DFT results

## CsCuRhF6 (space group Imma)
r2SCAN shifted to the HSE06 gap results
refractive index at 589 nm (along a): 1.70
refractive index at 589 nm (along b): 1.69
refractive index at 589 nm (along c): 1.68

## TiNi4Pt3 (space group I4/mmm)
r2SCAN results
width of hyperbolic range: 0.00 eV
mean interband ε2 from 800 to 2500 nm: 73